optB88-vdW//rev-vdW-DF2 run on surface reaction NO(ads) → N(ads) + O(ads) on W(110) (remark: not checked against measurements) finished: energy of reaction with all species adsorbed separately = -3.41 eV
RPBE//rev-vdW-DF2 run on reaction Co(CH3CH(CH2)CH3)Cl* → Co(CH3C(CH2)CH3)Cl* + H* on Al/Co-terminated CoAl(110) (remark: this method puts whole depositions too far uphill; the program warned about an electronic state) finished: energy of reaction with all species adsorbed separately = -0.73 eV
r2SCAN+rVV10//rev-vdW-DF2 run on loss of one H atom from adsorbed CH3CH2CH2CH2 to the Ir(211) surface, leaving CH3CH2CHCH2* and H* (remark: not checked against measurements) finished: energy of reaction with all species adsorbed separately = -0.88 eV
optB88-vdW//r2SCAN+rVV10 run on clean copper (111) surface, reaction C5HF6O2* + H2 → Hhfac + H* at a full inhibitor layer of hexafluoroacetylacetone (enol) (bound by Hhfac → C5HO2F6* + ½ H2; 2.7 per nm²), 1.48 nm² cell (remark: r2SCAN+rVV10 missed its lab check on layers' densities and losses) finished: energy of the adsorbed products relative to the separated reactants = -0.28 eV, ΔE_rxn (separated reactants → separated products) = 0.75 eV, reaction energy from the separated reactants to the separated products, with the surface annealed = 0.70 eV, desorption energy of the gaseous by-product = 1.02 eV
optB88-vdW//rev-vdW-DF2 run on formation of SiH3SiH2* and HI* from Si2H6* and I* on the silicon-terminated HfSi(210) surface (indexed with b < c < a) (remark: not checked against measurements) finished: energy of reaction with all species adsorbed separately = 0.95 eV
rev-vdW-DF2 run on splitting of adsorbed Ta(CH3O)(NH) into adsorbed Ta(CH3O)N and one hydrogen adatom on the nitrogen-terminated (10-11) plane of epsilon-phase TaN (remark: this method puts whole depositions too far uphill) finished: energy of reaction with all species adsorbed separately = -0.72 eV
RPBE//r2SCAN+rVV10 run on clean Si(001)-2×1 with rebonded SB steps, reaction GeH2(g) → GeH2* (addition to dangling bonds; the Ge atom bridges the two sites) at the two atoms of the upper terrace's last dimer (bare Si and bare Si), 4.73 nm² cell (remark: not checked against measurements; other bonds change too; the product isn't quite the equation's; the steps were kept buckled, though a level form with spins is lower in some methods) finished: reaction energy relative to the separated reactants = -2.24 eV
RPBE//rev-vdW-DF2 run on reaction Ru(cyclo[C(CH2CH3)CCHCHCH])(dmpd)* → Ru(dmpd)* + cyclo[C(CH2CH3)CCHCHCH]* on Ru(10-15), dmpd: 2,4-dimethylpentadienyl (remark: this method puts whole depositions too far uphill) finished: energy of reaction with all species adsorbed separately = -0.33 eV
rev-vdW-DF2 on r2SCAN+rVV10 geometries run on amorphous SiBCN with 8 at.% H (Si28B24N54C8H10 model), reaction Si-C + H2O → Si-OH + H-C of one molecule with one Si-C bond, at one 1.97 Å bond picked for a low product, with the attacked Si bonded to 3 N and 1 C, and the leaving C to 4 Si at angles of 94°, 115° and 116° to the bond (remark: the same calculation in r2SCAN+rVV10 missed its lab check on reaction energies; the glass is a bond-switching model; other bonds change too; this glass's gap and easiest reactions may be those of defects; the molecule splits at another bond first) finished: ΔE_r with respect to the isolated gas molecule and the empty glass host (exothermic if < 0) = -1.38 eV
r2SCAN+rVV10//rev-vdW-DF2 run on loss of one H atom from adsorbed CH3CCHC to the Co(0001) surface, leaving CH2CCHC* and H* (remark: not checked against measurements) finished: energy of reaction with all species adsorbed separately = 0.05 eV
r2SCAN+rVV10//rev-vdW-DF2 run on CH3OH* ⟶ CH2OH* + H* at the Al-terminated (110) facet of γ-phase TiAl (remark: not checked against measurements; the slab's lower magnetic state isn't used) finished: energy of reaction with all species adsorbed separately = 0.06 eV
optB88-vdW//rev-vdW-DF2 run on reaction Al(Me-amd)(CH3)* → Al(CH3)* + Me-amd* on Al-terminated RuAl(100), Me-amd: N,N'-dimethylacetamidinate (remark: this method puts whole depositions too far uphill) finished: energy of reaction with all species adsorbed separately = 0.56 eV
r2SCAN+rVV10//rev-vdW-DF2 run on reaction Co(cyclo[CCHCHCHCH])* → Co* + cyclo[CCHCHCHCH]* on Co/Si-terminated CoSi(100) precovered with 15.4 Si per nm², 1.17 nm² cell (remark: this method puts whole depositions too far uphill; the surface itself rearranges; the layer rearranges into a higher form than its reference, and a lower one may exist; the slab's lower magnetic state isn't used) finished: energy of reaction with all species adsorbed separately = -0.51 eV
optB88-vdW//rev-vdW-DF2 run on reaction HCOOH* + O* → HCOO* + OH* on Mo(110) precovered with 6.2 O per nm², 1.12 nm² cell (remark: not checked against measurements; the layer rearranges into a higher form than its reference, and a lower one may exist) finished: energy of reaction with all species adsorbed separately = -0.45 eV
optB88-vdW//rev-vdW-DF2 run on the reaction Ir(CH3CH(CH2)CH3)F5* → Ir(CH3C(CH2)CH3)F5* + H* on Al/Ir-terminated IrAl(110) (remark: this method puts whole depositions too far uphill; a bond is so stretched that an adsorbate may be little more than its pieces) finished: energy of reaction with all species adsorbed separately = -0.11 eV
rev-vdW-DF2 run on *MoO2Br2 → *MoOBr2 + *O on Mo3Si(110) (Si-terminated) (remark: this method puts whole depositions too far uphill) finished: energy of reaction with all species adsorbed separately = 0.08 eV
optB88-vdW//rev-vdW-DF2 run on surface reaction cyclo[C(CH)CHCHCHCH](ads) → cyclo[C(C)CHCHCHCH](ads) + H(ads) on Rh(111) (remark: not checked against measurements) finished: energy of reaction with all species adsorbed separately = 0.06 eV
optB88-vdW//r2SCAN+rVV10 run on a-MoO3 surface (4.1 OH nm⁻²) representing the native oxide of molybdenum, reaction [C2H5O]* + Hf(NMe2)4 → NMe2* + [C2H5O]Hf(NMe2)3 (Hf(NMe2)4 = tetrakis(dimethylamido)hafnium) at a full inhibitor layer of ethanol (bound by EtOH + OH* → C2H5O* + H2O; 3.4 per nm²), 1.46 nm² cell (remark: not checked against measurements; one patch of a glass that a learned potential made) finished: energy of the adsorbed products relative to the separated reactants = -2.21 eV, ΔE_rxn (separated reactants → separated products) = -0.59 eV
rev-vdW-DF2 on r2SCAN+rVV10 geometries run on amorphous Al2O3, reaction Al-O + NH3 → Al-NH2 + H-O of one molecule with one Al-O bond, lowest found in a search over such bonds (remark: the same calculation in r2SCAN+rVV10 missed its lab check on reaction energies; a learned potential made the glass; the search is unsure in glasses with a metal; the attacked bond doesn't fully break) finished: ΔE_r with respect to the isolated gas molecule and the empty glass host (exothermic if < 0) = 0.27 eV
rev-vdW-DF2//r2SCAN+rVV10 run on a-SiO2 with an OH site density of 4.1 sites/nm², reaction [C7H17NO2Si]H* + MoCl5 → [C7H17NO2Si]MoCl4* + HCl at a full inhibitor layer of (3-aminopropyl)triethoxysilane (bound by APTES + H* → SiC7H18NO2* + C2H6O; 1.4 per nm²), 1.45 nm² cell (remark: not checked against measurements; one patch of a glass that a learned potential made; the slab has a lower form) finished: energy of the adsorbed products relative to the separated reactants = -0.50 eV
RPBE//rev-vdW-DF2 run on the reaction Mo(OH)Cl2* → MoCl2* + OH* on Mo/N-terminated β-Mo2N(001) (remark: this method puts whole depositions too far uphill) finished: energy of reaction with all species adsorbed separately = 0.22 eV
HSE06-D3(BJ)//r2SCAN+rVV10 run on a-HfO2 with an OH site density of 6.7 sites/nm², reaction HfCl4 → HfCl3* + Cl* at a full inhibitor layer of acetic acid (bound by AcOH + OH* → C2H3O2* + H2O; 6.7 per nm²), less one molecule per cell,, 1.19 nm² cell (remark: not checked against measurements; one patch of a glass that a learned potential made) finished: energy of the adsorbed products relative to the separated reactants = -0.54 eV
rev-vdW-DF2//r2SCAN+rVV10 run on otherwise clean Si(001)-2×1, with one As atom as the first atom's partner in its dimer, reaction H* + H* → H2(g) (recombinative desorption) at neighbouring atoms of two dimers in one row (Si-H and Si-H), 2.36 nm² cell (remark: not checked against measurements; a bare dimer is flat rather than buckled in some state) finished: ΔE to the non-interacting products (reaction energy) = 1.86 eV, reaction energy to the adsorbed products, before desorption = 1.99 eV
r2SCAN+rVV10//rev-vdW-DF2 run on reaction Rh(Me-amd)* + H* → Rh* + HMe-amd* on Si-terminated MnP-type RhSi(011) (axes b < a < c), HMe-amd: N,N'-dimethylacetamidine, Me-amd: N,N'-dimethylacetamidinate (remark: this method puts whole depositions too far uphill) finished: energy of reaction with all species adsorbed separately = 0.54 eV
rev-vdW-DF2 run on reaction Al(CH3CH(CH2)CH3)(acac)* → Al(acac)* + CH3CH(CH2)CH3* on Al-terminated θ-CuAl2(001), acac: acetylacetonate (remark: this method puts whole depositions too far uphill; the surface itself rearranges) finished: energy of reaction with all species adsorbed separately = 0.78 eV
rev-vdW-DF2//r2SCAN+rVV10 run on (0001) surface of β-Si3N4 with 6.0 OH and 6.0 NH groups per square nanometre, reaction O-H* + Hf(NMe2)4 → O-Hf(NMe2)3* + HNMe2 (Hf(NMe2)4 = tetrakis(dimethylamido)hafnium), 1.50 nm² cell (remark: not checked against measurements; the slab has a lower form) finished: energy of the adsorbed products relative to the separated reactants = -1.65 eV, ΔE_rxn (separated reactants → separated products) = -1.44 eV, desorption energy of the gaseous by-product = 0.21 eV
r2SCAN+rVV10//rev-vdW-DF2 run on surface reaction RhH(PF3)4_ads → Rh(PF3)4_ads + H_ads on RhAl(110), Al/Rh termination (remark: this method puts whole depositions too far uphill) finished: energy of reaction with all species adsorbed separately = -1.75 eV
r2SCAN+rVV10 run on bare (100) face of TiN, reaction [CH3S]* + Ru(EtCp)2 → EtCp* + [CH3S]Ru(EtCp) (Ru(EtCp)2 = bis(ethylcyclopentadienyl)ruthenium) at a full inhibitor layer of methanethiol (bound by MeSH → CH3S* + ½ H2; 6.2 per nm²), less one molecule per cell,, 1.78 nm² cell (remark: not checked against measurements) finished: ΔE_rxn (separated reactants → separated products) = 3.93 eV
r2SCAN+rVV10 run on amorphous Si4O5N2, reaction Si-O + HF → Si-F + H-O of one molecule with one Si-O bond, at one 1.64 Å bond picked for a low transition state, with the attacked Si bonded to 3 O and 1 N, and the leaving O to 2 Si at an angle of 94° to the bond (remark: this method missed its lab check on reaction energies; a learned potential made the glass) finished: ΔE_r with respect to the isolated gas molecule and the empty glass host (exothermic if < 0) = -1.26 eV
r2SCAN+rVV10 run on wurtzite-structure (B4) CoO(0001) with 5.7 bridging OH per nm², standing in for the native oxide of cobalt, reaction MoCl5 → MoCl4* + Cl* at a full inhibitor layer of acetylacetone (enol) (bound by Hacac + OH* → C5H7O2* + H2O; 2.8 per nm²), less one molecule per cell,, 1.40 nm² cell (remark: not checked against measurements; a product has no bond to the surface, and might desorb; a surface atom is drawn up, over an unknown barrier) finished: energy of the adsorbed products relative to the separated reactants = -3.52 eV
ωB97M-V//r2SCAN+rVV10 run on OH-terminated 4H-SiC(0001) (one OH per surface Si atom), reaction O-H* + Hf(NMe2)4 → O-Hf(NMe2)3* + HNMe2 (with further changes of bonds; Hf(NMe2)4 = tetrakis(dimethylamido)hafnium), 0.98 nm² cell (remark: not checked against measurements; includes a surface proton's move; on the hexagonally stacked one of this polytype's two terraces; other bonds change too) finished: energy of the adsorbed products relative to the separated reactants = -1.53 eV, ΔE_rxn (separated reactants → separated products) = -1.34 eV, desorption energy of the gaseous by-product = 0.19 eV
r2SCAN+rVV10//rev-vdW-DF2 run on reaction BC* → B* + C* on Si-terminated C54-TiSi2(111) (remark: not checked against measurements; the surface itself rearranges) finished: energy of reaction with all species adsorbed separately = 0.40 eV